DFT results

Cd2MgZnS2Se2 (space group Fmm2), uniaxial ε_[010] = -2.4%, ε_⊥ = 0 by PBE => ⟨d_NN⟩ 2.455 angstrom, distance from selenium to the closest atom in its first coordination shell 2.462 angstrom, largest Se–ligand distance in the first coordination shell 2.639 angstrom
zinc-blende GaSb (space group F-43m), +3% uniaxial strain along [111], other dimensions held by PBE => ⟨d_NN⟩ 2.707 angstrom, distance from antimony to the closest atom in its first coordination shell 2.707 angstrom, largest Sb–ligand distance in the first coordination shell 2.744 angstrom